- the gas-phase ligand exchange Si(OCH3)4 + SiH3N(CH3)2 → Si(N(CH3)2)(OCH3)3 + SiH3OCH3: PW6B95-D3(BJ)//ωB97X-D3(BJ) (remark: not checked against measurements) transition-state enthalpy at 298 K (relative to the separated reactants, singlet path, step 1 of 2) 32.7 kJ/mol
- gas-phase conversion of IrCl3 to Ir(NH2NH)Cl2 via protonolysis by N2H4 with release of HCl: r²SCAN-D4//ωB97X-D3(BJ) (remark: the same calculation in ωB97M-V missed its lab check on activation energies; strong spin-orbit coupling is left out) transition-state enthalpy at 298 K (relative to the separated reactants, triplet path, step 1 of 2) -66.2 kJ/mol
- vapor-phase conversion of InCl3 and BBr3 into InBrCl2 and BBr2Cl by exchange of ligands: ωB97M-V//ωB97X-D3(BJ) (remark: not checked against measurements) transition-state enthalpy at 298 K (relative to the separated reactants, singlet path, step 2 of 2) -38.3 kJ/mol
- gas-phase oxidative addition Ir(EtCp)(CO) + SiH2Cl2 → IrH(SiHCl2)(EtCp)(CO): ωB97M-V//ωB97X-D3(BJ) (remark: this method missed its lab check on activation energies; part of the path wasn't followed, so the barrier may be higher; a lower saddle may exist; strong spin-orbit coupling is left out) transition-state enthalpy at 298 K (relative to the separated reactants, triplet path) -12.3 kJ/mol